Computed values

An O atom (neighbours Ga at 1.81 Å (which has 4 O), Zn at 1.90 Å (4 O), Zn at 1.90 Å (4 O); 3.13 Å from the defect) at an O vacancy (charge +2; the missing O was bonded to 2 Ga and 2 Zn; nearest metals Ga at 2.1 Å, Zn at 2.2 Å, Ga at 2.4 Å, Ga at 3.5 Å and Zn at 3.5 Å) in amorphous Ga-Zn-O with Ga:Zn = 2:1 was studied in HSE06 on r2SCAN geometries (remark: such values missed their lab check; a learned potential made the glass; includes a lasting rearrangement of the glass), where its ¹⁷O QCC (C_Q) equals 4.15 MHz and its quadrupolar asymmetry parameter η_Q equals 0.51.
The H(i)–Vac(Hf) pair in baddeleyite-type hafnium(IV) oxide (net magnetization 0 μB (q = -1), 1 μB (q = -2), metastable geometry for q = -2) was studied in DD-r2SCAN (remark: one charge is never the lowest (negative U); such values missed their lab check), where its energy released on relaxing charge state -2 from the equilibrium geometry of charge state -1 to its own equals 4.33 eV.
Sr- and Ta-codoped o-ZrO2 (Pca2₁), Sr at 3.12% and Ta at 6.25% of the cation sublattice (fully relaxed, one Zr29Ta2SrO64 SQS, uniform shift-across (SA) switching path through Pbcm, O passing through the cation planes) was studied in DFT-LDA (remark: the same calculation in r2SCAN+rVV10 missed its lab check; real films switch at far lower fields), where its homogeneous-switching coercive field from the path's steepest slope, forward equals 15.5 MV/cm and its intrinsic coercive field for backward switching, from the steepest slope of the energy path equals 15.8 MV/cm.
the reaction Ru(CH3)Cp(CO)2* → Ru(cyclo[CCHCHCHCH])(CH3)(CO)2* + H* on Ru(0001) precovered with 10.1 O per nm² (supercell area of 1.59 nm²) was studied in r2SCAN+rVV10//rev-vdW-DF2 (remark: the same calculation in rev-vdW-DF2 missed its lab check on clean surfaces' barriers), where its activation energy from the adsorbed reactant equals 1.67 eV.
O-vacancy defect in a-In-Ga-Zn-O of metal composition In:Ga:Zn = 1:1:2 (atomic) (number of atoms: 162, sample index: 4) was studied in r2SCAN + transition-state theory (remark: a learned potential made the glass; not checked against measurements; corrected for the glass's own relaxation), where its defect diffusivity at 100 °C in charge state +2, as log10(D in cm²/s) equals -18.3, its defect diffusivity at 200 °C in charge state +2, as log10(D in cm²/s) equals -14.6, its defect diffusivity at 300 °C in charge state +2, as log10(D in cm²/s) equals -12.3 and its defect diffusivity at 400 °C in charge state +2, as log10(D in cm²/s) equals -10.8.
Within TASK on r2SCAN geometries, Zn2SnO4 (P4122) with Ce replacing 12.5% of the Zn atoms, i.e. 3.1×10²¹ Ce atoms per cm³ (neutral dopant in a periodic supercell, site coordinated by 4 O, undoped r2SCAN lattice parameters, without SOC) (remark: not checked against measurements) is found to have a mean energy of the minority-spin Ce f level in the conduction band (above the valence band edge) of 6.09 eV, a bottom of the minority-spin Ce f level in the conduction band (above the valence band edge) of 5.64 eV, a top of the minority-spin Ce f level in the conduction band (above the valence band edge) of 7.37 eV, a filling of the minority-spin Ce f level in the conduction band of 0.0 % and a share on Ce of the minority-spin Ce f level in the conduction band of 82 %.
The reaction Ga-O + HBr → Ga-Br + H-O of one molecule with one Ga-O bond in amorphous InGaZnO4 network (one site chosen for a low-lying TS, bond length 1.87 Å, attacked Ga neighbors: 5 O, leaving O neighbors: 2 Ga + 1 Zn, angles to the bond: 115°, 123°) was studied in PBE0-D3(BJ) on r2SCAN+rVV10 geometries (remark: a learned potential made the glass), where its calculated E_g(Γ) before the molecule arrives equals 3.34 eV.
Within ωB97M-V/C-PCM//B3LYP-D4, Si-Si bond cleavage in SiF3-SiH2F (a cluster model of silicon) by HF in aqueous solution (with 3 extra explicit water molecules and 1 M etchant, via an associative route other than the lowest route identified) (remark: this method missed its lab check) is found to have a Gibbs free energy barrier at 25 °C (largest rise from the reactants or any preceding minimum) of 118.8 kJ/mol.